## TiN(111), with a full layer of O in the places of the next N, and H on one O in three, band of the antisymmetric Mo-O stretch of O bonded to Mo (one mode per cell) at the reacting site after the step O-H* + MoO2Cl2 → O-MoO2Cl* + HCl, 0.9 nm² cell
GGA-PBEsol results
remark: an idealized termination; the product may have lower forms
average length of the stretching bonds: 1.711 Å

## the reaction 3 HfCl4(g) + 9/2 N2H4(g) → Hf3N4(s) + 3/2 N2(g) + 12 HCl(g) + 2 NH3(g)
r²SCAN+rVV10//rev-vdW-DF2 results
remark: this method missed its lab check, putting depositions too far uphill
electronic energy of reaction: 2.14 eV
ΔG at 200 °C with each gas at 1 bar: -3.90 eV
ΔG at 300 °C with each gas at 1 bar: -4.84 eV
ΔG at 400 °C with each gas at 1 bar: -5.81 eV

## hydroxylated α-cristobalite SiO2(101) (single silanols, 4.9 OH/nm²), Si atom (in C2H7O3Si; bonded to O and 2 C, and to O of the surface) of the adsorbed product of the step O-SiHMe2* + O3 → O-SiMe2(OOOH)* (earlier: SiH2Me2 binds at O-H and loses H as H2), surface coverage 0.61 nm⁻²
r²SCAN ΔSCF on r²SCAN+rVV10 geometries results
remark: not checked against measurements; the product may have lower forms
core-level Si 2p3/2 binding-energy shift (relative to Si bonded to 2 H and 2 C in gaseous SiH2Me2): 0.87 eV
initial-state part of the Si 2p3/2 shift (relative to Si bonded to 2 H and 2 C in gaseous SiH2Me2): 1.49 eV
final-state (screening) part of the Si 2p3/2 shift (relative to Si bonded to 2 H and 2 C in gaseous SiH2Me2): -0.62 eV

## Zn4SeS3 (P-43m), C interstitial defect (C_i), ordered alloy
HSE results
remark: a lower state may be missing; a charge may not be stable; the host's gap may be too narrow; this method missed its lab check
triple donor level (2+/3+) above Ev: 0.29 eV
triple donor level (2+/3+) below Ec: 2.75 eV
double donor level (+/2+) above Ev: 0.46 eV
double donor level (+/2+) below Ec: 2.57 eV

## m-hafnium dioxide, W on the Hf site neighboring the Hf vacancy (WHf–VHf), N↑ − N↓ equivalent to 0 μB at q = 0 and 1 μB at q = -1
HISS results
remark: one charge is never the lowest (negative U); from an extrapolated curve; such values missed their lab check
reorganization energy in charge state 0, from the optimized geometry of charge state -1: 3.54 eV

## SiC (P63mc), Si on C's site at the Si core of the basal 90° Shockley partial, 4H polytype, Burgers vector 1/3⟨1-100⟩, line along ⟨11-20⟩, glide plane (0001), core structure: glide set, with the single-period reconstruction, one defect per 12.3 Å of line
r²SCAN results
remark: this method missed its lab check in Si
Eb to the dislocation (Eb > 0 attractive), EF − E_VBM = 0.51 eV: 2.79 eV
Eb to the dislocation (Eb > 0 attractive), EF − E_VBM = 2.07 eV: 2.39 eV

## H-covered Ge(110) with one adatom bound to each topmost Ge, etch step (*Ge)(*GeH)Ge(OH)2 + H2O(g) → (*Ge)Ge(OH)3 + *GeH2 (H2O breaking the Ge-Ge chain bond; once the site has reacted with 1 H2O), 1.36 nm² surface cell
HSE06-D3(BJ)//r²SCAN+rVV10 with a ωB97M-V cluster correction results
remark: r2SCAN+rVV10 missed its lab check on barriers
ΔE‡ relative to the adsorbed reactants: 1.84 eV
ΔETS vs. isolated reactants: 1.40 eV
reverse barrier height: 0.99 eV

## bare Cu(111), surface Cu atom (bonded to 9 Cu, and to Si of the adsorbate; level with the adsorbate-free surface's top heavy atom; one of 2 alike) beside the adsorbed product of the step SiH2Cl* → SiH2* + Cl* (earlier: SiH2Cl2 dissociates at its bond to Cl), coverage 1.14 per nm²
r²SCAN ΔSCF on r²SCAN+rVV10 geometries results
remark: its lab check passed, but had no case like this; the product may have lower forms
Cu 2p3/2 core-level binding energy relative to EF (calibrated against one experimental peak): 932.99 eV
Cu 2p3/2 binding energy shift relative to the substrate peak: 0.18 eV
ΔBE_initial(Cu 2p3/2) vs. substrate peak: 0.24 eV
final-state component of the Cu 2p3/2 CLS (referenced to the substrate line): -0.06 eV

## perovskite (SrZrO3)_8 cell with Sc occupying 1 and Nb occupying 1 of the Zr positions, most stable ordering found, relaxed to zero stress, space group P-1, pc axes ordered a ≤ b ≤ c, single domain at 0 K, clamped lattice
r²SCAN+rVV10 with PBEsol's Born charges and ε∞ results
remark: this method missed its lab check
orientationally averaged static dielectric constant: 40.0
static k-value in the a direction: 36.4
zero-frequency dielectric constant for E ∥ b: 42.2
static permittivity parallel to the c axis: 41.3

## monoclinic zirconium oxide (P2_1/c), Sc on the Zr site neighboring a H interstitial defect (Sc_Zr–H_i), charge +1, spin 1/2, about C1 symmetry, nucleus: H with 1 O at 0.98 Å and 1 Sc at 2.28 Å, part of the defect, 2.66 Å from the atom with the most spin
HSE results
remark: a lower, rearranged state exists
A_iso(¹H): 0.30 MHz
¹H anisotropic hyperfine constant b (A∥ = a + 2b): 3.12 MHz
∫(ρ↑ − ρ↓) dV over the atom's Voronoi cell: -0.001 electrons

## clean Ru(0001), C atom (bonded to O and Cr, and to 3 Ru of the surface; one of 3 alike) of intact adsorbed Cr(CO)6, surface coverage 0.99 nm⁻²
r²SCAN ΔSCF on r²SCAN+rVV10 geometries results
remark: not checked against measurements; at best metastable, as a reacted form is lower
C 1s CLS with the bare substrate's work function added, vs. gaseous Cr(CO)6 (C site bonded to O and Cr): -3.29 eV
initial-state part of the C 1s shift (relative to C bonded to O and Cr in gaseous Cr(CO)6, after adding the adsorbate-free surface's work function): -0.01 eV
final-state (screening) part of the C 1s shift (relative to C bonded to O and Cr in gaseous Cr(CO)6, after adding the adsorbate-free surface's work function): -3.28 eV

## (110)-oriented rock-salt MgO/ZnO superlattice, 3 and 1 cation planes in turn, stress-free, space group Pmmm
HSE06 on r²SCAN+rVV10 geometries results
remark: not checked against measurements
computed Eg: 4.97 eV